Relaxed structures from a DFT study of the reaction Ga(C2H5)3(g) + H* → Ga(C2H5)2* + C2H6(g) (exchange with a surface group; the molecule's C atom bonds to the surface group's H atom, and the rest of the molecule stays on the surface) at a surface Al atom on H-covered AlN(0001)

They can include metastable forms and reference structures, such as a clean host or a free molecule. Learned potentials proposed many of the starting structures, and made any amorphous part.

A slab (48 Al, 3 B, 9 F, 18 H and 48 N atoms), relaxed in r2SCAN+rVV10 with the first 45 atoms held:
126
Lattice="10.7519 0 0 -5.3759 9.3114 0 0 0 30" pbc="T T F"
F 3.006 1.156 6
F 8.248 2.026 6
F -0.502 3.026 6
F -2.37 4.259 6
F 2.872 5.129 6
F 4.874 6.13 6
F 3.006 7.363 6
F -2.504 8.233 6
F -0.502 9.234 6
B 3.584 0 6.457
B -1.792 3.104 6.457
B 3.584 6.208 6.457
H 8.96 0 6.987
H 0.896 1.552 6.987
H 6.272 1.552 6.987
H 3.584 3.104 6.987
H 0.896 4.656 6.987
H 6.272 4.656 6.987
H -1.792 6.208 6.987
H -4.48 7.76 6.987
H 0.896 7.76 6.987
N 3.584 0 7.997
N 8.96 0 7.997
N 0.896 1.552 7.997
N 6.272 1.552 7.997
N -1.792 3.104 7.997
N 3.584 3.104 7.997
N 0.896 4.656 7.997
N 6.272 4.656 7.997
N -1.792 6.208 7.997
N 3.584 6.208 7.997
N -4.48 7.76 7.997
N 0.896 7.76 7.997
Al 1.792 0 8.585
Al 7.168 0 8.585
Al -0.896 1.552 8.585
Al 4.48 1.552 8.585
Al 1.792 3.104 8.585
Al 7.168 3.104 8.585
Al -0.896 4.656 8.585
Al 4.48 4.656 8.585
Al -3.584 6.208 8.585
Al 1.792 6.208 8.585
Al -0.896 7.76 8.585
Al 4.48 7.76 8.585
N 1.788 0 10.473
N 7.168 0 10.46
N -0.894 1.548 10.473
N 4.482 1.556 10.473
N 1.792 3.104 10.46
N 7.163 3.104 10.473
N -0.894 4.66 10.473
N 4.482 4.652 10.473
N -3.584 6.208 10.46
N 1.788 6.207 10.473
N -0.894 7.756 10.473
N 4.482 7.763 10.473
Al 3.584 0 11.088
Al 8.96 0 11.089
Al 0.896 1.552 11.089
Al 6.272 1.552 11.089
Al -1.792 3.104 11.088
Al 3.584 3.104 11.089
Al 0.896 4.655 11.089
Al 6.272 4.656 11.089
Al -1.792 6.208 11.089
Al 3.584 6.208 11.088
Al -4.48 7.759 11.089
Al 0.896 7.76 11.089
N 3.584 0 12.997
N 8.957 0 12.962
N 6.273 1.55 12.962
N 0.897 1.554 12.962
N -1.792 3.104 12.997
N 3.581 3.104 12.962
N 0.897 4.653 12.962
N 6.273 4.658 12.962
N -1.795 6.208 12.962
N 3.584 6.208 12.996
N -4.479 7.757 12.962
N 0.897 7.762 12.962
Al 1.767 0 13.578
Al 7.168 0 13.613
Al -0.883 1.53 13.578
Al 4.493 1.574 13.578
Al 1.792 3.104 13.613
Al 7.143 3.104 13.578
Al 4.493 4.634 13.578
Al -0.883 4.678 13.578
Al -3.584 6.208 13.613
Al 1.767 6.207 13.578
Al -0.883 7.738 13.578
Al 4.493 7.782 13.578
N 1.782 0 15.469
N 7.168 0 15.464
N -0.891 1.543 15.469
N 4.485 1.561 15.469
N 1.792 3.104 15.464
N 7.158 3.104 15.469
N 4.485 4.647 15.469
N -0.891 4.665 15.469
N -3.584 6.208 15.464
N 1.782 6.208 15.469
N -0.891 7.751 15.469
N 4.485 7.768 15.469
Al 3.584 0 15.753
Al -1.792 3.104 15.753
Al 3.584 6.208 15.753
Al 8.939 0 16.174
Al 6.282 1.534 16.174
Al 0.907 1.57 16.174
Al 3.563 3.104 16.174
Al 0.906 4.638 16.174
Al 6.282 4.674 16.174
Al -1.813 6.208 16.174
Al -4.469 7.741 16.174
Al 0.906 7.778 16.174
H 8.956 0 17.752
H 6.274 1.549 17.752
H 0.898 1.555 17.752
H 3.58 3.104 17.752
H 0.898 4.652 17.752
H 6.273 4.659 17.752
H -1.796 6.208 17.752
H -4.478 7.756 17.752
H 0.898 7.762 17.752

A molecule (6 C, 1 Ga and 15 H atoms), relaxed in r2SCAN+rVV10:
22
pbc="F F F"
Ga 0.429 -0.144 -0.229
C 0.114 -1.107 -1.921
C -0.965 -0.499 -2.817
H -1.113 -1.072 -3.736
H -1.929 -0.45 -2.307
H -0.713 0.523 -3.111
H 1.069 -1.17 -2.454
H -0.133 -2.144 -1.669
C 1.791 -0.781 1.048
C 1.935 0.065 2.312
H 2.698 -0.327 2.991
H 2.212 1.095 2.076
H 0.999 0.112 2.873
H 1.547 -1.819 1.303
H 2.746 -0.843 0.513
C -0.716 1.391 0.248
C -1.949 0.885 1.014
H -2.617 1.702 1.298
H -2.538 0.185 0.416
H -1.67 0.366 1.935
H -0.164 2.104 0.867
H -1.033 1.925 -0.651

A slab (48 Al, 3 B, 6 C, 9 F, 1 Ga, 33 H and 48 N atoms), relaxed in r2SCAN+rVV10 with the first 45 atoms held:
148
Lattice="10.7519 0 0 -5.3759 9.3114 0 0 0 30" pbc="T T F"
F 3.006 1.156 6
F 8.248 2.026 6
F -0.502 3.026 6
F -2.37 4.259 6
F 2.872 5.129 6
F 4.874 6.13 6
F 3.006 7.363 6
F -2.504 8.233 6
F -0.502 9.234 6
B 3.584 0 6.457
B -1.792 3.104 6.457
B 3.584 6.208 6.457
H 8.96 0 6.987
H 0.896 1.552 6.987
H 6.272 1.552 6.987
H 3.584 3.104 6.987
H 0.896 4.656 6.987
H 6.272 4.656 6.987
H -1.792 6.208 6.987
H -4.48 7.76 6.987
H 0.896 7.76 6.987
N 3.584 0 7.997
N 8.96 0 7.997
N 0.896 1.552 7.997
N 6.272 1.552 7.997
N -1.792 3.104 7.997
N 3.584 3.104 7.997
N 0.896 4.656 7.997
N 6.272 4.656 7.997
N -1.792 6.208 7.997
N 3.584 6.208 7.997
N -4.48 7.76 7.997
N 0.896 7.76 7.997
Al 1.792 0 8.585
Al 7.168 0 8.585
Al -0.896 1.552 8.585
Al 4.48 1.552 8.585
Al 1.792 3.104 8.585
Al 7.168 3.104 8.585
Al -0.896 4.656 8.585
Al 4.48 4.656 8.585
Al -3.584 6.208 8.585
Al 1.792 6.208 8.585
Al -0.896 7.76 8.585
Al 4.48 7.76 8.585
N 1.787 -0.001 10.467
N 7.165 0 10.46
N -0.892 1.548 10.474
N 4.482 1.556 10.468
N 1.794 3.102 10.461
N 7.162 3.103 10.475
N -0.895 4.663 10.474
N 4.481 4.651 10.476
N -3.582 6.209 10.461
N 1.787 6.21 10.475
N -0.894 7.755 10.466
N 4.485 7.762 10.474
Al 0.902 1.545 11.093
Al 6.265 1.55 11.094
Al -1.792 3.105 11.082
Al 3.587 3.096 11.095
Al 0.897 4.654 11.083
Al 6.273 4.659 11.085
Al -1.79 6.216 11.097
Al 3.584 6.209 11.087
Al -4.474 7.764 11.095
Al 0.887 7.762 11.095
Al -1.792 9.31 11.086
Al 3.581 9.31 11.082
N 0.905 1.546 12.967
N 6.264 1.547 12.968
N -1.792 3.106 12.991
N 3.585 3.093 12.974
N 0.9 4.651 12.954
N 6.272 4.663 12.959
N -1.793 6.218 12.972
N 3.585 6.209 13.002
N -4.469 7.765 12.968
N 0.883 7.765 12.967
N -1.79 9.31 12.971
N 3.578 9.309 12.951
Al 4.477 1.535 13.615
Al 9.87 1.524 13.555
Al 1.79 3.1 13.595
Al 7.138 3.104 13.559
Al 4.494 4.63 13.561
Al -0.881 4.685 13.563
Al -3.582 6.213 13.612
Al 1.756 6.213 13.563
Al -0.904 7.769 13.632
Al 4.502 7.79 13.567
Al -3.569 9.309 13.623
Al 1.789 9.308 13.603
N 9.849 1.538 15.442
N 7.161 3.118 15.449
N 1.795 0 15.493
N 4.483 1.554 15.497
N 1.796 3.103 15.461
N 4.479 4.648 15.47
N -0.876 4.656 15.454
N 1.778 6.206 15.451
N 7.163 6.204 15.47
N -0.901 7.756 15.508
N 4.483 7.773 15.459
N 1.793 9.308 15.457
Al -1.789 3.103 15.715
Al 3.577 6.22 15.711
Al 6.291 1.541 16.126
Al 0.89 1.551 16.122
Al 3.573 3.092 16.052
Al 0.91 4.645 16.149
Al 8.937 0.001 16.16
Al 6.287 4.674 16.159
Al -1.804 6.201 16.156
Al -4.468 7.756 16.158
Al 0.895 7.774 16.158
Al -1.794 9.298 16.192
H 8.986 0.017 17.742
H 0.801 1.646 17.699
H 6.389 1.597 17.705
H 3.539 3.184 17.74
H 6.199 4.605 17.741
H 0.969 4.669 17.734
H -1.818 6.044 17.731
H 0.988 7.743 17.741
H 6.226 7.725 17.745
C 3.6 0.273 18.191
H 2.659 0.856 18.258
H 4.505 0.905 18.255
H -2.634 7.893 19.25
H -0.877 7.864 19.151
C -1.74 8.515 19.284
Ga 3.491 2.498 19.374
H 1.043 3.144 19.448
H 6.032 2.677 19.48
H 0.919 0.64 19.797
H 5.21 4.992 20.04
C 1.701 2.644 20.158
C 5.233 2.817 20.205
H -1.675 8.948 20.287
C 1.097 1.322 20.631
C 5.272 4.222 20.812
H 5.356 2.053 20.979
H 1.838 3.326 21.005
H 0.133 1.493 21.116
H 1.737 0.807 21.351
H 6.209 4.388 21.351
H 4.458 4.393 21.52

A slab (48 Al, 3 B, 6 C, 9 F, 1 Ga, 33 H and 48 N atoms), relaxed in r2SCAN+rVV10 with the first 45 atoms held:
148
Lattice="10.7519 0 0 -5.3759 9.3114 0 0 0 30" pbc="T T F"
F 3.006 1.156 6
F 8.248 2.026 6
F -0.502 3.026 6
F -2.37 4.259 6
F 2.872 5.129 6
F 4.874 6.13 6
F 3.006 7.363 6
F -2.504 8.233 6
F -0.502 9.234 6
B 3.584 0 6.457
B -1.792 3.104 6.457
B 3.584 6.208 6.457
H 8.96 0 6.987
H 0.896 1.552 6.987
H 6.272 1.552 6.987
H 3.584 3.104 6.987
H 0.896 4.656 6.987
H 6.272 4.656 6.987
H -1.792 6.208 6.987
H -4.48 7.76 6.987
H 0.896 7.76 6.987
N 3.584 0 7.997
N 8.96 0 7.997
N 0.896 1.552 7.997
N 6.272 1.552 7.997
N -1.792 3.104 7.997
N 3.584 3.104 7.997
N 0.896 4.656 7.997
N 6.272 4.656 7.997
N -1.792 6.208 7.997
N 3.584 6.208 7.997
N -4.48 7.76 7.997
N 0.896 7.76 7.997
Al 1.792 0 8.585
Al 7.168 0 8.585
Al -0.896 1.552 8.585
Al 4.48 1.552 8.585
Al 1.792 3.104 8.585
Al 7.168 3.104 8.585
Al -0.896 4.656 8.585
Al 4.48 4.656 8.585
Al -3.584 6.208 8.585
Al 1.792 6.208 8.585
Al -0.896 7.76 8.585
Al 4.48 7.76 8.585
N 1.787 -0.001 10.467
N 7.165 0 10.46
N -0.892 1.548 10.474
N 4.482 1.556 10.468
N 1.794 3.101 10.462
N 7.162 3.103 10.475
N -0.895 4.662 10.474
N 4.481 4.651 10.476
N -3.582 6.209 10.461
N 1.787 6.21 10.475
N -0.894 7.755 10.466
N 4.484 7.762 10.474
Al 0.901 1.545 11.093
Al 6.265 1.55 11.094
Al -1.792 3.105 11.082
Al 3.587 3.096 11.094
Al 0.897 4.654 11.082
Al 6.273 4.659 11.085
Al -1.79 6.216 11.097
Al 3.584 6.209 11.087
Al -4.474 7.764 11.095
Al 0.887 7.762 11.094
Al -1.792 9.31 11.085
Al 3.581 9.31 11.082
N 0.905 1.546 12.967
N 6.265 1.547 12.968
N -1.792 3.105 12.991
N 3.585 3.093 12.973
N 0.9 4.65 12.954
N 6.272 4.663 12.959
N -1.793 6.218 12.972
N 3.585 6.209 13.003
N -4.469 7.764 12.968
N 0.883 7.765 12.967
N -1.79 9.309 12.97
N 3.578 9.309 12.951
Al 4.477 1.534 13.615
Al 9.87 1.524 13.555
Al 1.79 3.099 13.594
Al 7.138 3.104 13.559
Al 4.494 4.63 13.56
Al -0.881 4.685 13.562
Al -3.582 6.213 13.612
Al 1.756 6.213 13.562
Al -0.904 7.769 13.63
Al 4.502 7.791 13.566
Al -3.569 9.309 13.622
Al 1.789 9.308 13.603
N 9.849 1.538 15.442
N 7.161 3.118 15.449
N 1.795 0 15.493
N 4.483 1.554 15.497
N 1.796 3.103 15.461
N 4.479 4.648 15.47
N -0.875 4.656 15.454
N 1.778 6.205 15.451
N 7.163 6.204 15.47
N -0.9 7.755 15.507
N 4.483 7.773 15.458
N 1.793 9.308 15.457
Al -1.789 3.103 15.714
Al 3.577 6.22 15.708
Al 0.891 1.55 16.121
Al 6.291 1.541 16.126
Al 3.572 3.092 16.051
Al 0.91 4.645 16.149
Al 8.937 0.001 16.16
Al 6.287 4.674 16.159
Al -1.803 6.2 16.155
Al -4.468 7.756 16.157
Al 0.895 7.774 16.157
Al -1.793 9.297 16.191
H 8.985 0.017 17.742
H 0.802 1.644 17.698
H 6.388 1.597 17.706
H 3.534 3.181 17.74
H 6.2 4.606 17.741
H 0.971 4.668 17.734
H -1.818 6.044 17.73
H 0.988 7.743 17.74
H 6.225 7.725 17.745
C 3.602 0.272 18.192
H 2.657 0.848 18.26
H 4.503 0.911 18.253
H -0.87 7.861 19.147
H -2.626 7.895 19.257
C -1.731 8.514 19.285
Ga 3.488 2.492 19.376
H 1.039 3.124 19.443
H 6.025 2.714 19.468
H 0.937 0.616 19.799
H 5.133 5.015 20.021
C 1.696 2.629 20.157
C 5.227 2.842 20.198
H -1.66 8.948 20.288
C 1.097 1.305 20.63
C 5.239 4.252 20.795
H 5.372 2.086 20.977
H 1.827 3.315 21.002
H 0.124 1.47 21.1
H 6.183 4.45 21.307
H 1.731 0.802 21.363
H 4.438 4.401 21.523

A slab (48 Al, 3 B, 6 C, 9 F, 1 Ga, 33 H and 48 N atoms), relaxed in r2SCAN+rVV10 with the first 45 atoms held:
148
Lattice="10.7519 0 0 -5.3759 9.3114 0 0 0 30" pbc="T T F"
F 3.006 1.156 6
F 8.248 2.026 6
F -0.502 3.026 6
F -2.37 4.259 6
F 2.872 5.129 6
F 4.874 6.13 6
F 3.006 7.363 6
F -2.504 8.233 6
F -0.502 9.234 6
B 3.584 0 6.457
B -1.792 3.104 6.457
B 3.584 6.208 6.457
H 8.96 0 6.987
H 0.896 1.552 6.987
H 6.272 1.552 6.987
H 3.584 3.104 6.987
H 0.896 4.656 6.987
H 6.272 4.656 6.987
H -1.792 6.208 6.987
H -4.48 7.76 6.987
H 0.896 7.76 6.987
N 3.584 0 7.997
N 8.96 0 7.997
N 0.896 1.552 7.997
N 6.272 1.552 7.997
N -1.792 3.104 7.997
N 3.584 3.104 7.997
N 0.896 4.656 7.997
N 6.272 4.656 7.997
N -1.792 6.208 7.997
N 3.584 6.208 7.997
N -4.48 7.76 7.997
N 0.896 7.76 7.997
Al 1.792 0 8.585
Al 7.168 0 8.585
Al -0.896 1.552 8.585
Al 4.48 1.552 8.585
Al 1.792 3.104 8.585
Al 7.168 3.104 8.585
Al -0.896 4.656 8.585
Al 4.48 4.656 8.585
Al -3.584 6.208 8.585
Al 1.792 6.208 8.585
Al -0.896 7.76 8.585
Al 4.48 7.76 8.585
N 1.787 0 10.467
N 7.165 -0.001 10.46
N -0.892 1.548 10.474
N 4.482 1.557 10.468
N 1.794 3.102 10.462
N 7.162 3.103 10.475
N -0.894 4.662 10.474
N 4.48 4.651 10.477
N -3.582 6.209 10.46
N 1.787 6.209 10.476
N -0.894 7.754 10.466
N 4.484 7.762 10.474
Al 8.957 -0.001 11.082
Al 0.901 1.546 11.093
Al 6.266 1.55 11.093
Al -1.791 3.105 11.082
Al 3.586 3.096 11.095
Al 0.897 4.654 11.085
Al 6.274 4.659 11.084
Al -1.79 6.215 11.096
Al 3.583 6.209 11.086
Al -4.474 7.764 11.093
Al 0.887 7.761 11.095
Al -1.792 9.309 11.084
N 0.905 1.547 12.969
N 6.265 1.547 12.967
N -1.792 3.106 12.992
N 3.585 3.093 12.974
N 0.901 4.649 12.958
N 6.273 4.663 12.957
N -1.792 6.217 12.971
N 3.583 6.209 13.002
N -4.47 7.764 12.966
N 0.883 7.764 12.968
N -1.791 9.309 12.969
N 3.577 9.31 12.951
Al 4.477 1.534 13.612
Al 9.869 1.524 13.556
Al 1.791 3.098 13.601
Al 7.138 3.105 13.558
Al 4.495 4.631 13.558
Al -0.881 4.685 13.565
Al -3.581 6.213 13.609
Al 1.755 6.213 13.566
Al -0.904 7.769 13.63
Al 4.501 7.791 13.564
Al -3.57 9.308 13.62
Al 1.789 9.308 13.603
N 9.848 1.538 15.442
N 7.161 3.12 15.448
N 4.483 1.551 15.491
N 1.802 3.099 15.472
N -0.874 4.656 15.457
N 4.482 4.65 15.465
N 1.778 6.205 15.457
N 7.165 6.205 15.466
N -0.902 7.756 15.506
N 4.482 7.774 15.455
N -3.584 9.31 15.489
N 1.791 9.308 15.458
Al -1.789 3.104 15.715
Al 3.578 6.22 15.708
Al 3.584 3.092 16.049
Al 0.889 1.545 16.126
Al 6.289 1.543 16.124
Al 8.935 0 16.159
Al 0.91 4.642 16.156
Al 6.288 4.678 16.156
Al -1.804 6.203 16.155
Al -4.47 7.755 16.154
Al 0.892 7.775 16.16
Al -1.8 9.298 16.186
H 8.973 0.012 17.741
H 0.783 1.616 17.704
H 6.375 1.615 17.703
H 3.636 3.196 17.737
H 6.204 4.629 17.739
H 0.966 4.65 17.742
H -1.816 6.055 17.732
H 0.968 7.745 17.745
H 6.216 7.715 17.738
C 3.592 0.292 18.179
H 2.696 0.942 18.236
H 4.537 0.862 18.232
H -0.985 7.87 19.203
H -2.742 7.966 19.234
C -1.828 8.555 19.291
Ga 3.697 2.518 19.369
H 1.168 2.716 19.436
H 6.147 3.149 19.542
H 2.005 5.028 20.055
H 5.862 1.542 20.169
C 5.481 2.567 20.178
C 1.949 2.849 20.183
H -1.785 9.004 20.29
C 1.883 4.246 20.807
H 1.803 2.074 20.943
H 0.913 4.412 21.281
C 5.429 3.126 21.6
H 5.158 4.184 21.609
H 2.649 4.395 21.571
H 6.404 3.041 22.087
H 4.706 2.598 22.227

A slab (48 Al, 3 B, 4 C, 9 F, 1 Ga, 27 H and 48 N atoms), relaxed in r2SCAN+rVV10 with the first 45 atoms held:
140
Lattice="10.7519 0 0 -5.3759 9.3114 0 0 0 30" pbc="T T F"
F 3.006 1.156 6
F 8.248 2.026 6
F -0.502 3.026 6
F -2.37 4.259 6
F 2.872 5.129 6
F 4.874 6.13 6
F 3.006 7.363 6
F -2.504 8.233 6
F -0.502 9.234 6
B 3.584 0 6.457
B -1.792 3.104 6.457
B 3.584 6.208 6.457
H 8.96 0 6.987
H 0.896 1.552 6.987
H 6.272 1.552 6.987
H 3.584 3.104 6.987
H 0.896 4.656 6.987
H 6.272 4.656 6.987
H -1.792 6.208 6.987
H -4.48 7.76 6.987
H 0.896 7.76 6.987
N 3.584 0 7.997
N 8.96 0 7.997
N 0.896 1.552 7.997
N 6.272 1.552 7.997
N -1.792 3.104 7.997
N 3.584 3.104 7.997
N 0.896 4.656 7.997
N 6.272 4.656 7.997
N -1.792 6.208 7.997
N 3.584 6.208 7.997
N -4.48 7.76 7.997
N 0.896 7.76 7.997
Al 1.792 0 8.585
Al 7.168 0 8.585
Al -0.896 1.552 8.585
Al 4.48 1.552 8.585
Al 1.792 3.104 8.585
Al 7.168 3.104 8.585
Al -0.896 4.656 8.585
Al 4.48 4.656 8.585
Al -3.584 6.208 8.585
Al 1.792 6.208 8.585
Al -0.896 7.76 8.585
Al 4.48 7.76 8.585
N -0.893 1.546 10.475
N 4.481 1.555 10.475
N 1.793 3.107 10.458
N 7.163 3.104 10.475
N -0.891 4.66 10.477
N 4.482 4.653 10.468
N 1.784 6.208 10.466
N 7.165 6.208 10.459
N -0.891 7.754 10.475
N 4.482 7.767 10.465
N -3.591 9.309 10.476
N 1.794 9.308 10.462
Al 6.275 1.547 11.082
Al 0.899 1.557 11.086
Al -1.789 3.103 11.083
Al 3.584 3.111 11.088
Al 0.904 4.661 11.099
Al 6.267 4.659 11.09
Al -1.796 6.208 11.085
Al 3.58 6.214 11.082
Al 0.902 7.753 11.098
Al 6.262 7.756 11.097
Al -1.793 9.307 11.083
Al 3.587 9.305 11.099
N 6.276 1.545 12.957
N 0.906 1.563 12.959
N -1.789 3.102 12.994
N 3.584 3.113 12.959
N 0.912 4.658 12.976
N 6.267 4.661 12.965
N -1.803 6.206 12.958
N 3.576 6.221 12.961
N 6.258 7.749 12.972
N 0.904 7.756 12.974
N -1.795 9.303 12.994
N 3.583 9.305 12.974
Al 4.488 1.575 13.541
Al 7.143 3.105 13.546
Al -0.873 1.523 13.567
Al 1.806 3.109 13.622
Al -0.875 4.683 13.558
Al 4.464 4.679 13.585
Al 1.804 6.21 13.636
Al 7.16 6.208 13.612
Al -0.878 7.725 13.567
Al 4.469 7.752 13.638
Al -3.622 9.306 13.559
Al 1.795 9.306 13.611
N 1.777 0.002 15.443
N 4.488 1.54 15.432
N -0.896 4.669 15.44
N 4.472 4.683 15.44
N 7.16 0.013 15.48
N -0.863 1.558 15.456
N 1.833 3.107 15.496
N 7.164 3.095 15.452
N 1.779 6.215 15.51
N 7.153 6.191 15.487
N -0.907 7.734 15.461
N 4.471 7.779 15.51
Al -1.775 3.106 15.711
Al -1.803 9.296 15.693
Al 6.269 1.541 16.093
Al 3.627 3.126 16.129
Al 6.24 4.653 16.061
Al 8.955 0.019 16.165
Al 0.929 1.568 16.166
Al 0.9 4.65 16.156
Al -1.815 6.192 16.165
Al 3.569 6.219 16.216
Al 0.895 7.767 16.167
Al 6.263 7.758 16.163
H 8.888 0.254 17.735
H 0.994 1.523 17.75
H 6.128 1.774 17.727
H 6.183 4.345 17.702
H 0.745 4.529 17.723
H -1.812 6.121 17.748
H -4.345 7.807 17.74
H 0.791 7.899 17.747
C 3.749 6.306 18.191
Ga 4.868 3.157 18.333
H 4.784 6.003 18.414
H 3.789 7.388 18.382
H 2.678 4.619 19.133
C 2.811 5.698 19.242
H 1.812 6.13 19.172
H 7.214 4.301 20.121
C 5.331 3.205 20.241
H 3.183 5.884 20.254
H 5.816 5.327 20.403
H 5.78 2.239 20.487
C 6.255 4.356 20.639
H 4.383 3.262 20.784
H 6.459 4.341 21.712
